LiAuF2 (space group R-3m, No. 166)
functional: r²SCAN shifted to the HSE06 gap+SOC
refractive index at 589 nm (across c): 2.82
refractive index at 589 nm (along c): 1.95